Simulation summary

We ran ωB97X-D3(BJ) on the pre-reaction complex of the gas-phase protolysis TiI₄ + PH₃ → Ti(PH₂)I₃ + HI (in the singlet electronic state) and found that its Ti–I separation for the bond that undergoes scission in the reaction is 2.55 Å, its Ti-I Mayer bond order (bond broken by the reaction) is 1.19, its H–P separation for the bond that undergoes scission in the reaction is 1.41 Å, its H-P Mayer bond order (bond broken by the reaction) is 0.94, its Ti–P separation for the bond created by the reaction is 2.55 Å and its bond order (Mayer) of the Ti–P bond formed on going from reactants to products is 0.61.

We ran r2SCAN+rVV10 on WCl₅ on hydroxyl-covered wurtzite ZnO(0001), bridging OH density 5.6 nm⁻² (molecular adsorption, coverage 0.92 nm⁻²) (remark: the slab has an unscreened polarization field; at best metastable, as a reacted form is lower in r2SCAN+rVV10; a bond of the surface opens) and found that its adsorbate charge state from Bader charge analysis (net charge, electron gain negative) is -0.52 e, its vacuum energy level shift on adsorption is 2.39 eV and its magnitude of the net Hirshfeld spin moment on the adsorbate is 1.03 μB.

We ran r2SCAN+rVV10 on r2SCAN geometries on one impact of a neutral 15 eV Ar atom on adsorbate-free buckled-dimer Ge(100)-p(2×2) surface (perpendicular incidence, nominal impact point 0.1 Å from the topmost Ge, incidence axis 0.10 Å from Ge in the top layer and 1.87 Å from Ge 1.6 Å below that layer, Ts = 0 K) (remark: not checked against measurements; the slab is thin for this impact; not converged with the k-mesh; one trajectory, not a mean) and found that its permanent energy change of the relaxed substrate and any sputtered or scattered species at rest, referenced to the unbombarded substrate and free projectile is 5.23 eV.

When CH₃CH(CH₃)OH on the Ru(0001) surface at a p-cymene precoverage of 0.6 molecules nm⁻² (1.59 nm² cell, cymene: p-cymene) is calculated with r2SCAN+rVV10//rev-vdW-DF2 (remark: the same calculation in rev-vdW-DF2 missed its lab check on clean surfaces), the adsorbate binding energy (negative = attractive) is -1.03 eV.

When an O atom (bonded to 2 In and 2 Zn; 2.33 Å from the defect) at an O vacancy holding one H (charge -1; as H on metal; the missing O was bonded to 2 In and 2 Zn; nearest metals Zn at 1.7 Å, In at 1.8 Å, Zn at 2.0 Å, In at 2.4 Å and In at 3.5 Å) in amorphous In-Ga-Zn oxide (In:Ga:Zn = 2:1:3) is calculated with HSE06 on r2SCAN geometries (remark: such values missed their lab check; a learned potential made the glass; it may ionize in a larger cell; metals trap two of the electrons, and in HSE06 such forms are almost never as stable as charge +1), the NQCC C_Q for ¹⁷O is 2.45 MHz.

When platinum replacing magnesium in MgZn₃Se₄ (magnesium zinc selenide) (P4̄3m, cubic) (atomically ordered alloy) is calculated with DD-RSH-CAM, the emission linewidth at 300 K for hole capture by the -1 charge state is 0.32 eV.

When the etch step (*O)2SiCl2 + HCl(g) + H2O(g) → (*O)SiCl3 + *OH + H2O(g) (HCl breaking the Si-O back bond, with H2O as the proton's relay) on geminal-silanol-terminated α-quartz SiO₂(0001) (9.7 OH nm⁻²) (1.44 nm² slab model) is calculated with HSE06-D3(BJ)//r2SCAN+rVV10 with a CCSD(T) cluster correction (remark: r2SCAN+rVV10 missed its lab check on barriers; a lower path may exist; a proton is already shared or passed in the adsorbed state), the energy barrier from the adsorbed reactants to the transition state is 2.24 eV.

We ran HSE06 on r2SCAN geometries on Ga-site-doped GaP (F-43m) with 7.7×10²⁰ Zn atoms per cm³ (3.12% of that sublattice) (periodically repeated neutral dopants, lattice constants fixed at the undoped r2SCAN values, no SOC) (remark: not checked against measurements) and found that its hole Fermi energy measured down from the top of the valence band is 0.216 eV and its depth of the Fermi level below the CBM is 2.430 eV.

When gaseous FeH(CO)3 (name: tricarbonylhydridoiron) is calculated with binary-encounter-Bethe (BEB) theory on Hartree-Fock orbitals with an ωB97M-V threshold (remark: not checked against measurements), the total electron impact ionisation cross-section at 12 eV is 0.514 Å², the total electron impact ionisation cross-section at 15 eV is 1.14 Å² and the total electron impact ionisation cross-section at 20 eV is 2.60 Å².

When the elementary step Si₂H₆* → SiH₃SiH₂* + H* on the Ni/Si-terminated NiSi(111) surface precovered by 0.6 iPr-dad nm⁻² (1.54 nm² cell, iPr-dad: 1,4-diisopropyl-1,4-diazabutadiene) is calculated with rev-vdW-DF2 (remark: not checked against measurements; an adsorbed state may be short-lived), the reaction energy for separately adsorbed reactants and products is -1.27 eV.

When B on Si's site next to N on O's site in Si2N2O (Cmc21) (charge 0, spin 1, about C1 symmetry, nucleus: N with 1 B at 1.59 Å and 1 Si at 1.80 Å, part of the defect and with the most spin) is calculated with DFT-HSE06, the ¹⁴N principal hyperfine coupling constant (smallest in magnitude) is -15.6 MHz, the intermediate-magnitude principal value of the ¹⁴N hyperfine tensor is 44.4 MHz, the largest-magnitude principal component of the nitrogen-14 hyperfine interaction is 45.9 MHz and the core-polarization contribution to the ¹⁴N isotropic hyperfine coupling constant is -40.2 MHz.

We ran DFT-r2SCAN on boron replacing germanium in α-quartz GeO₂ (P3₁21, trigonal) (charge -1, C2 symmetry, local vibrational mode: the 3rd highest of 4, in a phonon gap) and found that its mode kinetic energy fraction on the defect B is 0.42, its mode kinetic energy fraction on O at 1.48 Å from the defect's B is 0.17, its mode kinetic energy fraction on O at 1.47 Å from the defect's B is 0.15, its fraction of the mode's kinetic energy on an O atom 1.49 Å from the defect's B (larger fraction of 2 such atoms) is 0.06, its fractional contribution to the mode's kinetic energy from the smaller contributor of 2 oxygen atoms 1.49 Å from the defect's boron is 0.05 and its angle between the c axis and the displacement of the defect B atom is 60 °.